{"compound": "a-InGaZnO4:H_i", "method": "DD-PBE0", "remark": "a learned potential made the glass; not checked against measurements; in r2SCAN it would probably ionise first at some sites", "standard deviation over sites of the lowest single-hop barrier (charge -1, H moves among the metals) [eV]": 0.34}
{"compound": "H interstitial in amorphous In-Ga-O (In:Ga = 1:5)", "method": "HSE06 (relaxed in HSE06)", "remark": "a learned potential made the glass; not checked against measurements", "standard deviation over sites of the lowest single-hop barrier (charge +1, the proton moves to another O) [eV]": 0.36}
{"compound": "oxygen vacancy (V_O) in amorphous indium gallium zinc oxide with In:Ga:Zn = 2:3:1", "method": "HSE06 hybrid DFT", "remark": "a learned potential made the glass; not checked against measurements", "standard deviation over sites of the lowest single-hop barrier (charge +2, the vacancy moves) [eV]": 0.48}
{"compound": "H_i defect in amorphous In-Ga-Zn oxide, cation ratio In:Ga:Zn = 4:1:1", "method": "HSE06 (relaxed in HSE06)", "remark": "a learned potential made the glass; not checked against measurements; in r2SCAN it would probably ionise first at some sites", "standard deviation over sites of the lowest single-hop barrier (charge -1, H moves among the metals) [eV]": 0.36}
{"compound": "V_O+2H complex in a-InGaZnO (In:Ga:Zn = 3:2:1)", "method": "DD-PBE0", "remark": "a learned potential made the glass; not checked against measurements; in r2SCAN it would probably ionise first at some sites; a larger cell would probably lower r2SCAN's barrier at some sites", "standard deviation over sites of the lowest single-hop barrier (charge 0, from two H on metals to H2) [eV]": 0.23}
{"compound": "oxygen vacancy (V_O) in amorphous indium gallium zinc oxide with In:Ga:Zn = 2:1:2", "method": "DD-PBE0", "remark": "a learned potential made the glass; not checked against measurements; in r2SCAN it would probably ionise first at most sites; a larger cell would probably lower r2SCAN's barrier at most sites", "standard deviation over sites of the lowest single-hop barrier (charge 0, the vacancy moves) [eV]": 0.52}
{"compound": "H interstitial in amorphous In-Zn-O (In:Zn = 1:1)", "method": "HISS", "remark": "a learned potential made the glass; not checked against measurements; only 6 of 28 sites gave a value; in r2SCAN it would probably ionise first at some sites; a larger cell would probably lower r2SCAN's barrier at most sites", "standard deviation over sites of the lowest single-hop barrier (charge -1, from H on metal to a hydroxyl) [eV]": 0.20}
{"compound": "oxygen vacancy (V_O) in amorphous indium gallium zinc oxide with In:Ga:Zn = 5:1:6", "method": "r2SCAN meta-GGA", "remark": "a learned potential made the glass; not checked against measurements", "standard deviation over sites of the lowest single-hop barrier (charge +2, the vacancy moves) [eV]": 0.22}
{"compound": "an O vacancy holding one H in amorphous In-Ga-Zn oxide (In:Ga:Zn = 3:1:1)", "method": "DD-PBE0", "remark": "a learned potential made the glass; not checked against measurements; in r2SCAN it would probably ionise first at some sites", "standard deviation over sites of the lowest single-hop barrier (charge +1, from H on metal to a hydroxyl) [eV]": 0.38, "standard deviation over sites of the lowest single-hop barrier (charge +1, H moves among the metals) [eV]": 0.65}
{"compound": "interstitial H in amorphous In-Ga-Zn oxide (In:Ga:Zn = 1:3:6)", "method": "HSE06 hybrid DFT", "remark": "a learned potential made the glass; not checked against measurements; only 16 of 32 sites gave a value; a larger cell would probably lower r2SCAN's barrier at some sites", "standard deviation over sites of the lowest single-hop barrier (charge -1, from H on metal to a hydroxyl) [eV]": 0.33}
{"compound": "H_i defect in amorphous In-Ga-Zn oxide, cation ratio In:Ga:Zn = 10:1:1", "method": "HISS", "remark": "a learned potential made the glass; not checked against measurements", "standard deviation over sites of the lowest single-hop barrier (charge +1, the proton moves to another O) [eV]": 0.26}
{"compound": "H interstitial in amorphous Ga-Zn-O (Ga:Zn = 1:1)", "method": "HSE06 (relaxed in HSE06)", "remark": "a learned potential made the glass; not checked against measurements; in r2SCAN it would probably ionise first at some sites; a larger cell would probably lower r2SCAN's barrier at some sites", "standard deviation over sites of the lowest single-hop barrier (charge -1, from H on metal to a hydroxyl) [eV]": 0.38}